Computed values

| Crystal | Space group | System | Theory | Result | observed |
|---|---|---|---|---|---|
| Ta3NbN4O4 | Cm | - | MACE-MPA-0 (machine-learned potential) | lowest q = 0 optical phonon frequency ν$_{opt}$ (minus sign if imaginary) 46.21 cm⁻¹ | - |
| trigonal ordered In$_{0.5}$Ga$_{0.5}$P$_{0.5}$As$_{0.5}$ | P3m1 | - | DFT (LDA) | lowest q = 0 optical phonon frequency ν$_{opt}$ (minus sign if imaginary) 53.22 cm⁻¹ | - |
| rhombohedral B$_6$P | R$\bar{3}$m | -2% (10$\bar{1}$0) biaxial strain | DFT-PBEsol | lowest q = 0 optical phonon frequency ν$_{opt}$ (minus sign if imaginary) 323.5 cm⁻¹; ε$_∞$ (isotropic average) 7.630; orientationally averaged refractive index in the long-wavelength limit 2.762 | unstrained B6P (R-3m): refractive index = 2.8 (at 589 nm, in the basal plane, 300 K) |
| Rb₂PbSnI₆ | P4/mmm | - | DFT-PBE | lowest q = 0 optical phonon frequency ν$_{opt}$ (minus sign if imaginary) -35.24 cm⁻¹ | - |